DFT results

DFT (r2SCAN) run on SrGd2BeO5 (Pna21) (remark: the magnetic order is undecided) finished: largest atom-resolved magnetic moment = 6.88 Bohr magnetons, saturation magnetic polarisation Js = 0.00 T, energy gain of the FM state over the most stable alternative spin configuration = -2 meV per magnetic atom
r2SCAN+rVV10 run on AgMo2SbO8 (C2/m) finished: calculated band gap = 1.5 eV
r2SCANh run on Sn7VO16 (R-3) (remark: the magnetic order is undecided) finished: largest atom-resolved magnetic moment = 0.85 Bohr magnetons, saturation magnetic polarisation Js = 0.05 T, energy gain of the FM state over the most stable alternative spin configuration = 0.0 meV per magnetic atom
DFT (r2SCAN) run on (100)-oriented Nb5Te4 surface (I4/m) (remark: perhaps lowered by a distortion) finished: γ_surf = 0.4 J m-2
r2SCAN, against HSE06's band edges run on willemite (zinc orthosilicate), substitutional Al impurity at the Si site finished: acceptor level above the VBM = 1.82 eV, deepest defect transition level, from the nearer of the VBM and CBM = 1.82 eV, peak emission energy Eem of the defect = 1.96 eV, classical capture barrier = 0.92 eV
r2SCAN+rVV10 run on Si2Te (I-42m) finished: ΔHf = 0.1 eV per atom
DFT (r2SCAN) run on Gd2Mo3O12 (P-421m) finished: G-modulus = 31 GPa, modulus of elasticity in tension = 79 GPa
DFT (r2SCAN) run on (107)-oriented Fe2Co3 surface (I4/mmm) finished: workfunction = 4.6 eV
DFT (r2SCAN) run on copper(I) arsenide (Cu3As) (P63/mmc), (10-10) face finished: γ_surf = 0.7 J m-2
DFT (r2SCAN) run on BaCaSn2 (Cmcm), (041) surface finished: γ_surf = 0.5 J m-2
derived from HSE06, and from the study of doping limits (r2SCAN, against HSE06's band edges) run on ZnMoO4 (P2/c) finished: energy span from the hole-doping limit to the electron-doping limit = 1.97 eV
DFT (r2SCAN) run on spinel ZnGa2O4 (Fd-3m) finished: hole polaron level above the VBM = 0.95 eV, hole self-trapping energy = 0.202 eV
HSE06 with spin-orbit coupling where it matters, over all directions run on MgSiAsP (I212121), carriers: electrons finished: CBM effective mass = 0.35 m₀
RPBE run on (10-10)-oriented ThFeCo4 surface (P-6m2) finished: DFT (RPBE) adsorption energy for N* = -1.75 eV
r2SCANh run on Cu16Ga15BTe16S16 (P1) finished: ΔHf = -0.5 eV per atom
r2SCAN+rVV10 run on HgPt2Se3 (P-3m1) finished: equilibrium crystal shape (ECS) elongation = 1, flatness of the minimum-surface-energy crystal shape = 2.26, proportion of the equilibrium particle surface occupied by the dominant facet type = 40 %, average surface energy γ_avg of the Wulff particle = 0.798 J m-2, formation energy of a 5 nm nanoparticle = -0.275 eV per atom, degree of sphericity of the equilibrium crystal habit = 0.85
r2SCAN+rVV10 run on Zn3WO6 (R3) finished: net magnetization = 0.0 μ_B/atom
r2SCAN+rVV10 run on HfHS (R-3m), (0001) surface finished: workfunction = 5.1 eV
r2SCAN+U run on tetragonal cupric chromite (I41/amd) finished: ρ = 5.39 g/cm3, decomposition energy ΔEd (compound minus competing phases) = 5 meV per atom [observed: density 5.4 g/cm³ (tetragonal, 298 K)]
DFT (r2SCAN) run on Mg5GaSn (C2/m) finished: bulk modulus B = 49 GPa
DFT (r2SCAN) run on Ho3NiSi2 (Pnma), elements: metals finished: minimum site-exchange energy of two unlike atoms = 1.29 eV
hybrid DFT (HSE06) run on orthorhombic dibarium silicate (Pnma) finished: calculated band gap = 6.5 eV
HSE06+D3 run on CsGaS2-mC16 finished: calculated band gap = 4.5 eV
DFT (r2SCAN) run on Y3Pt7Si4 (C2/m) finished: bulk modulus B = 164 GPa